compound & symmetry & case & method & defect formation energy [eV] \\
\hline
rhombohedral Na₃WO₃F₃ & R3 & neutral antisite tungsten on the sodium sublattice (site 3 of 3), 30-atom simulation cell, with respect to the elemental phases & r²SCAN & 6.4 \\